DFT results

[DFT-r2SCAN] YLuNbAsO8 [#119]: static εr = 11.2